DFT results

Au$_{2}$Ag$_{4}$InSn$_{3}$ (space group #38) was studied in PET-OMat-S (machine-learned potential), where its volume equals 21.5 Å^3/atom.

Within PET-OMAD-S (machine-learned potential), SrCaNCl(11-20) surface (space group #160) (11.2 Å slab) is found to have a surface energy per unit area of 0.85 J/m^2.

Within PET-MAD-S 1.6 (machine-learned potential), cubic AlNaFr2Cl6 (space group Fm-3m) is found to have a bulk modulus B$_{0}$ of 25 GPa.

MgLaYAg(110) surface (space group #99) (10.6 Å slab) was studied in HSE06 hybrid DFT (remark: doubtful: it includes the strain energy of another functional's geometry), where its surface energy per unit area equals 0.91 J/m^2.